At the r²SCAN+rVV10 level, triclinic Nb5Cu4Rb11Te20 (space group P1, #1) shows a magnetic moment of 0.0 μB per atom.